Task: estimate the DFT-r2SCAN result for Sm2Pt2O7 (Fd-3m).
Answer: bulk modulus 207 GPa

Task: estimate the DFT-PBEsol result for tetragonal W2AlSi3 (No. 99).
Answer: bulk modulus 215 GPa

Q: What does r2SCAN+D4 give for orthorhombic Si2S (No. 63)?
A: The bulk modulus is 37 GPa.

Q: What does DFT-r2SCAN give for CdC2O4 (P21/c)?
A: The bulk modulus is 53 GPa.

Task: estimate the DFT-r2SCAN result for Ru2TcGa (Fm-3m).
Answer: bulk modulus 258 GPa

Task: estimate the DFT-r2SCAN result for tetragonal Y4RuIn3 (No. 123).
Answer: bulk modulus 72 GPa

Q: What does DFT-r2SCAN give for hexagonal V2RuN (No. 194)?
A: The bulk modulus is 289 GPa.

Q: What does r2SCAN+rVV10 give for monoclinic BiSb3S6 (No. 11)?
A: The bulk modulus is 34 GPa.